Calculated properties

* bare Cu(111), surface Cu atom (bonded to 9 Cu, and to Cl of the adsorbate; level with the adsorbate-free surface's top heavy atom; one of 4 alike) beside reacted POCl3 (split into Cl2OP (on Cu) and Cl (on Cu)), coverage 1.14 per nm²: RPBE ΔSCF on r2SCAN+rVV10 geometries (remark: its lab check passed, but had no case like this; other products may be lower) Fermi-referenced Cu 2p3/2 XPS binding energy calibrated to a single measured peak 932.60 eV, Cu 2p3/2 binding energy shift relative to the substrate peak -0.21 eV